According to DFT-HSE06, a Ti-on-Ir substitution in Ir$_{3}$Mo (P6$_{3}$/mmc) (1/18 substitution) has a D(E) averaged from about 0.4 eV below to about 0.4 eV above E$_{F}$ of 0.522 states/eV per atom.

At the DFT-r2SCAN level, Ge substituting for Si in Fe2Al3Si (Fd-3m) (1 in 4) shows a D(E) averaged from about 0.4 eV below to about 0.4 eV above E$_{F}$ of 0.539 states/eV per atom.

At the r2SCAN+SOC level, V$_{2}$Te (P4/nmm) shows a D(E) averaged from about 0.4 eV below to about 0.4 eV above E$_{F}$ of 0.764 states/eV per atom.

According to DFT-r2SCAN, Al$_{2}$Cu$_{3}$Ti (P6$_{3}$/mmc) has a D(E) averaged from about 0.4 eV below to about 0.4 eV above E$_{F}$ of 0.439 states/eV per atom.

According to PBEsol+U, Cu$_{2}$Ca$_{3}$O$_{5}$ (Immm) has a D(E) averaged from about 0.4 eV below to about 0.4 eV above E$_{F}$ of 0.191 states/eV per atom.

According to DFT-PBEsol, Hf2Ge (I4/mcm) has a D(E) averaged from about 0.4 eV below to about 0.4 eV above E$_{F}$ of 0.439 states/eV per atom.

According to r2SCAN+rVV10, TiNbO4 (Cm) (remark: doubtful: the average over energy may be far from the value at the Fermi level itself, and can even change the other way) has a D(E) averaged from about 0.4 eV below to about 0.4 eV above E$_{F}$ of 0.477 states/eV per atom.

At the PBEsol+D3 level, Li2AuGe (F-43m) shows a D(E) averaged from about 0.4 eV below to about 0.4 eV above E$_{F}$ of 0.243 states/eV per atom.

At the DFT (LDA) level, the neutral Pt vacancy (next to 8 Pt, 2 W and 2 Zn) in ZnPt$_{6}$W (P4/mmm) (cell size N$_{atoms}$ = 32) shows a D(E) averaged from about 0.4 eV below to about 0.4 eV above E$_{F}$ of 0.548 states/eV per atom.

According to PBEsol+D3(BJ), In5SbTe9 (P31m) has a D(E) averaged from about 0.4 eV below to about 0.4 eV above E$_{F}$ of 0.340 states/eV per atom.

According to rMS-RPBEl, Cl substituting for N (site 1 of 3) in HfZrCN (P3m1) (1 in 9) has a D(E) averaged from about 0.4 eV below to about 0.4 eV above E$_{F}$ of 0.252 states/eV per atom.

At the r2SCAN+SOC level, BiSnAg$_{2}$Te$_{4}$ (P2/m) shows a D(E) averaged from about 0.4 eV below to about 0.4 eV above E$_{F}$ of 0.305 states/eV per atom.

According to optB88-vdW, Bi$_{2}$Rh (P$\bar{1}$) has a D(E) averaged from about 0.4 eV below to about 0.4 eV above E$_{F}$ of 0.334 states/eV per atom.

At the vdW-DF level, Cu$_{3}$InO$_{2}$ (Pccm) shows a D(E) averaged from about 0.4 eV below to about 0.4 eV above E$_{F}$ of 0.145 states/eV per atom.

At the DFT-HSE06 level, a Sn-on-Si substitution (site 6 of 6) in Si$_{2}$CGe (Pmm2) (1/24 substitution) shows a D(E) averaged from about 0.4 eV below to about 0.4 eV above E$_{F}$ of 0.067 states/eV per atom.

At the DFT-r2SCAN level, an In-on-Ga substitution (9-fold site) in Ga$_{5}$Mn (I4/mcm) (1/20 substitution) shows a D(E) averaged from about 0.4 eV below to about 0.4 eV above E$_{F}$ of 0.439 states/eV per atom, a spin polarization around the Fermi energy of -45.71 %, a total spin magnetic moment of the cell of 10.79 μB and a largest on-site spin moment of 2.913 μB.